Zr-Co-Pd-Zn compound Zr$_{2}$CoPdZn (No. 11)
functional: DFT (r2SCAN)
average Bader volume per Zr atom: 14.7 Å³
average Bader volume per Co atom: 16.4 Å³
average Bader volume per Pd atom: 23.5 Å³
average Bader volume per Zn atom: 15.3 Å³

La-Mg-Ag-Zn compound La$_{4}$MgAgZn$_{2}$ (No. 166)
functional: DFT (r2SCAN)
average Bader volume per La atom: 27.2 Å³
average Bader volume per Mg atom: 22.2 Å³
average Bader volume per Ag atom: 31.4 Å³
average Bader volume per Zn atom: 30.6 Å³

Ba-Al compound BaAl$_{3}$ (No. 51)
functional: DFT (r2SCAN)
average Bader volume per Ba atom: 29.6 Å³
average Bader volume per Al atom: 24.2 Å³

NbAuIn2 (P4/mmm)
functional: DFT (r2SCAN)
average Bader volume per Nb atom: 17.0 Å³
average Bader volume per Au atom: 22.9 Å³
average Bader volume per In atom: 18.7 Å³

La-Co compound La$_{5}$Co$_{3}$ (No. 2)
functional: DFT (r2SCAN)
average Bader volume per La atom: 27.8 Å³
average Bader volume per Co atom: 24.5 Å³

Zr-Ti-Co compound ZrTi$_{7}$Co$_{5}$ (No. 44)
functional: DFT (r2SCAN)
average Bader volume per Zr atom: 17.0 Å³
average Bader volume per Ti atom: 12.4 Å³
average Bader volume per Co atom: 17.1 Å³

magnesium iridium germanide (Mg$_{2}$Ir$_{2}$Ge) (No. 15)
functional: DFT (r2SCAN)
average Bader volume per Mg atom: 6.3 Å³
average Bader volume per Ir atom: 29.3 Å³
average Bader volume per Ge atom: 16.9 Å³

Mg-Ga-Sn compound Mg$_{14}$GaSn (No. 123)
functional: DFT (r2SCAN)
average Bader volume per Mg atom: 17.3 Å³
average Bader volume per Ga atom: 53.2 Å³
average Bader volume per Sn atom: 56.6 Å³